First-principles data

| Formula | System | Method | Remark | Nuclear quadrupole coupling constant C_Q of ¹⁷O [MHz] | EFG tensor asymmetry |
|---|---|---|---|---|---|
| amorphous InGaZnO4 of low density (5.24 g/cm³) | O atom (bonded to 1 In, 1 Ga and 1 Zn; 3.58 Å from the defect) at interstitial H (charge -1; as a hydroxyl; nearest metals Ga at 2.4 Å, Zn at 2.5 Å, Zn at 2.5 Å, In at 2.6 Å and In at 3.1 Å) | r2SCAN | such values missed their lab check; a learned potential made the glass; metals trap two of the electrons, and in HSE06 such forms are almost never as stable as charge +1; includes a lasting rearrangement of the glass | 3.95 | 0.44 |